orthorhombic LaInS3 (Cmc21, #36) by optB88-vdW (remark: doubtful: it includes the strain energy of another functional's geometry) → heat of formation -1.5 eV/atom
Ag2CdSiS2Se2 (C2) by PET-OMat-S (machine-learned potential) → heat of formation -0.4 eV/atom
orthorhombic Pd5In2 (Cccm, #66) by LDA (remark: doubtful: it includes the strain energy of another functional's geometry) → heat of formation -0.4 eV/atom
NiAg3O6 (Cmmm) by r2SCAN (remark: doubtful) → heat of formation -0.1 eV/atom
monoclinic W3Ta2NbAl2 (Pm, #6) by PET-OMat-S (machine-learned potential) → heat of formation -0.1 eV/atom
tetragonal Pb2Sc2O5 (P4/mmm, #123) by HSE06 → heat of formation -2.3 eV/atom
tetragonal Fe2PtAlC (P4/mmm, #123) by HSE06 (remark: doubtful) → heat of formation 0.0 eV/atom
Ge2H6O2Te (Cmcm) by r²SCAN+D3(BJ) → heat of formation 0.0 eV/atom
monoclinic Zr3VMoC5 (Cm, #8) by PBEsol → heat of formation -0.6 eV/atom
trigonal Ca3Au2Zn2Sb4 (P-3m1, #164) by MACE-MPA-0 (machine-learned potential) → heat of formation -0.6 eV/atom
triclinic CoNi2Sn8 (P-1, #2) by PBEsol → heat of formation -0.1 eV/atom
monoclinic ordered Ti0.5Zr0.5SeTe (C2/m, #12) by rVV10 → heat of formation -1.0 eV/atom
rhombohedral Mo3Rh2Cu3 (R32, #155) by vdW-DF-cx (remark: doubtful: it includes the strain energy of another functional's geometry) → heat of formation 0.2 eV/atom
monoclinic Hf3VN (C2/m, #12) by r2SCAN → heat of formation -0.7 eV/atom
monoclinic V2MoO8 (C2, #5) by r2SCAN → heat of formation -2.3 eV/atom
orthorhombic AgCu4NiSn2 (Pmm2, #25) by r2SCAN → heat of formation 0.0 eV/atom